DFT results

| crystal | symmetry | case | functional | result |
|---|---|---|---|---|
| Ta<sub>2</sub>MgSe<sub>2</sub>S<sub>2</sub> | Pnnm | - | PET-MAD-S 1.6+D3(BJ) (machine-learned potential) | transverse speed of sound in a polycrystal 2.626 km/s; elastic Debye temperature 323.8 K |
| LaLu2TaO7 | Cmcm | W substituting for Ta, 1 in 4 | PBEsol | net spin moment of the cell 1 μB; largest spin moment on one atom 0.486 μB |
| vacancy-ordered double perovskite Cs2TeCl6 | Fm-3m | (111) surface, 6.0 Å film | optB88-vdW | electron affinity 3.46 eV |
| HgCd<sub>4</sub>SeTe<sub>4</sub> | Cm | vanadium at the cadmium position (site 4 of 4), 1 in 12 | r2SCAN | substitution energy 0.73 eV |